Se on Si's site next to interstitial H in diamond cubic Si (Fd-3m) (charge +1, C3v symmetry, local vibrational mode: the highest of 2, mainly a stretch of Si-H) was studied in HSE06 at r2SCAN's lattice, where its ω_harm (64-site cell, 1 k-point) equals 1942 cm-1. Within RPBE at r2SCAN's lattice, interstitial H in alpha-quartz SiO2 (P3221) (charge +1, C1 symmetry, local vibrational mode: the 2nd highest of 2, a bend or wag of H across its bond to O) (remark: may depend on the cell's size and k-points) is found to have a harm. freq. of 1273 cm-1. The band of the bend of OH bonded to two Hf (the higher in wavenumber of 2 such; 2 modes per cell) at the reacting site before the step O-H* + Hf(OMe)4 → O-Hf(OMe)3* + MeOH on hydroxyl-terminated monoclinic HfO2(-111) with 2.3 terminal and 2.3 bridged OH per nm² (simulation cell of 1.3 nm²) was studied in r2SCAN+rVV10 (remark: such values missed their lab check in r2SCAN+rVV10), where its mean harmonic wavenumber weighted by IR intensity equals 1084 cm-1 and its ν̃_harm with H replaced by ²H equals 786 cm-1. The band of the wag of NH2 bonded to Hf and Si (the 3rd highest in wavenumber of 3 such; one mode per cell) at the reacting site before the step N-HfCl3* + NH3 → N-HfCl2(NH2)* + HCl (earlier: HfCl4 binds at N-H and loses Cl as HCl) on NH2/NH-terminated β-Si3N4(0001) (6.0 NH2 nm⁻², 6.0 NH nm⁻²) (simulation cell of 1.5 nm²) was studied in PBEsol (remark: such values missed their lab check in r2SCAN+rVV10; less sure, as it couples to atoms that were held), where its harm. freq. equals 701 cm-1.